First-principles data

## Sc3NiGa3Si2 [P-62m]
DFT-PBEsol results
N(E) within ~0.2 eV of E_F: 0.453 states/eV per atom
VRH shear modulus G: 68.69 GPa
VRH Young's modulus: 171.0 GPa
c11: 178.6 GPa
c12: 81.07 GPa
c13: 71.03 GPa

## PbSi3 [P3m1]
WC results
N(E) within ~0.2 eV of E_F: 0.168 states/eV per atom
average electron speed at the Fermi level: 3.842 10⁵ m/s

## Sc3As2S [Immm], at 20 GPa
DFT-r2SCAN results
N(E) within ~0.2 eV of E_F: 0.243 states/eV per atom

## La2Ag3Si [Pmm2]
DFT-r2SCAN results
remark: doubtful: it relaxed to a cell whose proportions differ from the given one's by over 8%
N(E) within ~0.2 eV of E_F: 0.606 states/eV per atom
VRH shear modulus G: 15.69 GPa
VRH Young's modulus: 43.59 GPa
Poisson's ratio from the Hill-averaged bulk and shear moduli: 0.390
v_L (polycrystal): 3.505 km s⁻¹
v_t (polycrystal): 1.491 km s⁻¹